Calculations on Sc4AsTe3 (space group No. 65) with DFT-r2SCAN yield a frequency of the highest phonon mode of 254 cm⁻¹, a ⟨ωph⟩ of 147 cm⁻¹, an equivalent Debye temperature for the first phonon frequency moment of 282 K, a largest phonon band gap of 0 cm⁻¹, a zero-point energy (ZPE) of 27.4 meV atom⁻¹ and a cv at 298 K of 0.298 kJ/(kg K).

With DFT-r2SCAN, we obtain for CuRhGeS4 (space group No. 74) a frequency of the highest phonon mode of 406 cm⁻¹, a ⟨ωph⟩ of 245 cm⁻¹, an equivalent Debye temperature for the first phonon frequency moment of 469 K, a largest phonon band gap of 0 cm⁻¹, a zero-point energy (ZPE) of 45.5 meV atom⁻¹ and a cv at 298 K of 0.418 kJ/(kg K).

Calculations on MnTa2Se4 (space group No. 12) with DFT-r2SCAN (remark: may be too low, without LO-TO splitting) yield a frequency of the highest phonon mode of 274 cm⁻¹.

With DFT-r2SCAN, we obtain for Rb2PtH4 (space group P42/mnm) a frequency of the highest phonon mode of 2074 cm⁻¹, a ⟨ωph⟩ of 648 cm⁻¹, an equivalent Debye temperature for the first phonon frequency moment of 1243 K, a largest phonon band gap of 769 cm⁻¹, a zero-point energy (ZPE) of 120.5 meV atom⁻¹ and a cv at 298 K of 0.282 kJ/(kg K).